r²SCAN gives TiTaB$_{4}$ (space group Immm) a C$_{44}$ of 266 GPa, a C$_{55}$ of 262 GPa and a C$_{66}$ of 282 GPa.